* +0.5%-strained surface with H-Si-S-Si-OCH<sub>3</sub> dimer units: Quantum ESPRESSO (PBE, equivalent core) shift of the oxygen 1s core level -0.08 eV, ΔBE(Si 2p, left atom) 0.52 eV
* F–Si(O)(O)–S–Si–OH dimer under −1.5% strain: VASP (PBE, half hole) shift of the oxygen 1s core level 0.08 eV, Si 2p core-level shift of the right atom 1.47 eV
* H3CO–Si(O)(O)–CH2–Si–Cl dimers at +1.5% strain: VASP (PBE, half hole) shift of the oxygen 1s core level 0.49 eV, ΔBE(Si 2p, left atom) 3.13 eV
* oxygen-bridged dimer HO–Si(NH)–O–Si–CH<sub>3</sub> at a strain of +1.5%: Quantum ESPRESSO (PBE, equivalent core) shift of the oxygen 1s core level 0.43 eV, Si 2p core-level shift of the right atom 1.26 eV
* H<sub>2</sub>N-Si-S-Si(O)-OH dimer structure at a strain of +1%: Quantum ESPRESSO (PBE, equivalent core) shift of the oxygen 1s core level 0.36 eV, ΔBE(Si 2p, left atom) 1.05 eV, Si 2p core-level shift of the right atom 1.94 eV
* NC–Si–NH–Si(NH)(O)–F dimers at +1% strain: Quantum ESPRESSO (PBE, equivalent core) shift of the oxygen 1s core level -0.81 eV, Si 2p core-level shift of the right atom 3.40 eV
* HO–Si–CH2–Si(O)(O)–OH dimers at +0.5% strain: VASP (PBE, initial state) shift of the oxygen 1s core level -0.91 eV, Si 2p core-level shift of the right atom 1.44 eV
* HO–Si(O)(O)–Si–NH<sub>2</sub> surface dimer under +0.5% strain: VASP (PBE, half hole) shift of the oxygen 1s core level 0.81 eV, ΔBE(Si 2p, left atom) 2.78 eV